DFT results

Mn2IrRhCo2Al2 (P-4m2, no. 115), neutral manganese antisite on the rhodium site, 32-atom cell / GGA-PBEsol (remark: doubtful) / near-Fermi-level density of states (DOS, window half-width ≈ 0.4 eV) 0.563 states/eV per atom / DOS spin polarization near EF 75.07 % / net magnetic moment of the simulation cell (spin only) 30.05 Bohr magnetons / maximum local spin moment 2.988 Bohr magnetons
TiNi4Al5 (P4/mmm) / r2SCAN+rVV10 / near-Fermi-level density of states (DOS, window half-width ≈ 0.4 eV) 0.487 states/eV per atom
Mo3VS7Te (Pm, no. 6), bromine replacing sulfur (site 7 of 7), 1 in 14 / rVV10 / near-Fermi-level density of states (DOS, window half-width ≈ 0.4 eV) 0.280 states/eV per atom
Y2Rh4AlGe3 (P-4m2, no. 115), gold replacing rhodium (site 1 of 3), 25% Au / M06-SX / near-Fermi-level density of states (DOS, window half-width ≈ 0.4 eV) 0.422 states/eV per atom
Zr2VGe6 (C222, no. 21) / SG4 / near-Fermi-level density of states (DOS, window half-width ≈ 0.4 eV) 0.407 states/eV per atom
Pt7Ag5 (P2/m), Pd substituting for Ag (next to 5 Ag and 7 Pt), 1 in 10 / SOGGA / near-Fermi-level density of states (DOS, window half-width ≈ 0.4 eV) 0.932 states/eV per atom
ordered YGa1.5Al1.5 (R-3m, no. 166), neutral yttrium antisite on the gallium site, 32-atom cell / SG4 / near-Fermi-level density of states (DOS, window half-width ≈ 0.4 eV) 0.382 states/eV per atom
Zr3IrRhNiAl3 (P3, no. 143) / r²SCAN / near-Fermi-level density of states (DOS, window half-width ≈ 0.4 eV) 0.491 states/eV per atom
Nb3Mo3CoAl (R3, no. 146), neutral cobalt vacancy, 32-atom cell / HSE / near-Fermi-level density of states (DOS, window half-width ≈ 0.4 eV) 0.637 states/eV per atom / DOS spin polarization near EF 12.06 % / net magnetic moment of the simulation cell (spin only) 7.934 Bohr magnetons / maximum local spin moment 2.251 Bohr magnetons
Fe4Pt5 (I4/mmm, no. 139) / HISS (remark: doubtful: the cells may be in different spin or electronic states, so their differences needn't come from the stated change) / near-Fermi-level density of states (DOS, window half-width ≈ 0.4 eV) 0.230 states/eV per atom / DOS spin polarization near EF -21.94 % / maximum local spin moment 3.597 Bohr magnetons
Y4ZnGa3 (Pmm2, no. 25), neutral zinc antisite on the yttrium site (next to 6 Ga and 1 Zn), 32-atom cell / GAM / near-Fermi-level density of states (DOS, window half-width ≈ 0.4 eV) 1.008 states/eV per atom
ordered Zr0.25Ti0.75Pd3 (P4/mmm, no. 123) / v2-sregTM / near-Fermi-level density of states (DOS, window half-width ≈ 0.4 eV) 0.818 states/eV per atom